crystal	space group	case	theory	result
ordered W0.5Mo0.5Te2	-	two-dimensional (2D) nanosheet	DFT-HSE06	CBM depth below vacuum 3.57 eV
As2CoMn	Pmn21, No. 31	-	DFT-PBE	magnetic moment per atom 0.31 μ_B/atom